Computed values

According to r²SCAN, Bi2Mg4O9 (P-3c1) (at 300 K) has a median MFP of heat-carrying phonons of 95 nm, a thermal-conductivity-weighted median phonon group velocity of 3.2 km/s and a median phonon lifetime (heat-carrying modes) of 20 ps.

At the r²SCAN level, B-type aluminum metaphosphate (at 300 K) shows a median MFP of heat-carrying phonons of 16 nm, a thermal-conductivity-weighted median phonon group velocity of 3.2 km/s and a median phonon lifetime (heat-carrying modes) of 5.8 ps.

At the r²SCAN level, AuGeP (C2) (at 600 K) shows a median MFP of heat-carrying phonons of 87 nm, a thermal-conductivity-weighted median phonon group velocity of 2.1 km/s and a median phonon lifetime (heat-carrying modes) of 34 ps.

At the r2SCAN+rVV10 level, BaGeSe3 (Cmce) (at 300 K) shows a median MFP of heat-carrying phonons of 11 nm, a thermal-conductivity-weighted median phonon group velocity of 1.6 km/s and a median phonon lifetime (heat-carrying modes) of 4.8 ps.